Calculated properties

[BEEF-vdW] Ti2TaIr (Ama2): heat of formation = -0.5 eV/atom
[HSE06] Sc3GeN (Pm-3m), at 12 GPa: DOS within ~0.2 eV of E_F = 0.414 states/eV per atom
[LDA] Ti₂Ta₂Se₇Te (#6), -2% biaxial strain parallel to (001): DOS within ~0.4 eV of E_F = 0.460 states/eV per atom
[r2SCAN] Mg₂Ti₄CN (#164), -2% uniaxial deformation along [0001]: average lateral strain = 0.207 %
[LDA] VCoGe (#129): V/N = 14 Å³ per atom
[PET-OMat-S (machine-learned potential)] Hf₄GaC₂Te (#187): elastic stiffness coefficient c44 = 98.25 GPa, ν_H = 0.228, isotropic aggregate V_P = 4.727 km s⁻¹, aggregate shear-wave velocity V_S = 2.806 km s⁻¹, θ_D from elastic constants = 359.3 K
[HSE06] Pb₇SnS₈ (#225): heat of formation = -0.5 eV/atom
[HSE06] In6Al3GaP10 (Pm), -4.5% biaxial strain in the (100) plane: calculated minimum direct band gap = 1.717 eV, hole effective mass m_h* harmonically averaged over directions = 0.272 m0, strain energy E_s = 49.70 meV per atom, mean in-plane stress (negative in compression) = -7.815 GPa
[r2SCAN] In3GaAs2Sb2 (Pmm2): shear modulus (VRH average) = 27.32 GPa, Young's modulus (Voigt–Reuss–Hill average) = 69.86 GPa, ν_H = 0.278, Vickers hardness (empirical model) = 4.126 GPa, isotropic aggregate V_P = 4.005 km s⁻¹, aggregate shear-wave velocity V_S = 2.220 km s⁻¹
[r2SCAN] HfNb₂Pd₁₅Si₃ (#65): maximum first-shell Si–neighbour separation r_max = 2.455 angstrom
[RPA@r²SCAN] Cu₂Ag (#139): energy difference ΔE with respect to the P63/mmc phase = -65.71 meV per atom
[BLYP] FeIr₄Si₂ (#166): calculated VBM–CBM gap = 0.0 eV
[OFR2] Sc2SnTeSe4 (P1) (remark: doubtful: it includes the strain energy of another functional's geometry): heat of formation = -1.0 eV/atom
[r2SCAN] MgZn₂Te₃ (#8): V/N = 30 Å³ per atom
[r2SCAN] CoPt₃GeSi₃ (#6), -1.6% biaxial strain parallel to (010): a-axis length = 5.333 angstrom, lattice parameter b = 3.623 angstrom, c = 5.915 angstrom, calculated density = 11.64 g/cm³, average nearest-neighbor distance = 2.353 angstrom, shortest Co–X distance (X in the first shell) = 2.318 angstrom
[AM05] MnFe3Te4 (P-42m): DOS within ~0.2 eV of E_F = 1.211 states/eV per atom, near-E_F spin polarization = 33.24 %, maximum atom-resolved spin moment = 2.941 μB
[AK13] Zn₃STe₂ (#156), -0.5% uniaxial deformation along [11̄00]: conduction-band effective mass = 0.28 m0
[PBEsol] La₄PTe₂O (#10): B_0 = 75 GPa
[PBEsol] Sn₃SeTe₂ (#59): V/N = 30 Å³ per atom
[SevenNet-0 (machine-learned potential)] LaAl₂Si₂ (#164): elastic stiffness coefficient c11 = 94.75 GPa, elastic stiffness coefficient c12 = 50.48 GPa, elastic stiffness coefficient c13 = 63.41 GPa, elastic stiffness coefficient c33 = 102.7 GPa, elastic stiffness coefficient c44 = -2.81 GPa
[M06-SX] MgHg₃S₄ (#160), +0.8% biaxial strain parallel to (0001): calculated minimum direct band gap = 1.079 eV
[MACE-MPA-0 (machine-learned potential)] BeZnSi2As4 (C2): shear modulus (VRH average) = 36.70 GPa, Young's modulus (Voigt–Reuss–Hill average) = 94.52 GPa, frequency of the highest optical mode at Γ in the computed cell = 480.7 1/cm, ΔE relative to the I4̄ configuration = 1.387 meV per atom, ν_H = 0.288, isotropic aggregate V_P = 5.362 km s⁻¹
[LDA] GaBr2 (P-3m1): calculated VBM–CBM gap = 0.0 eV
[rev-vdW-DF2] TaRe₂S₂Se₄ (#156): DOS within ~0.2 eV of E_F = 0.851 states/eV per atom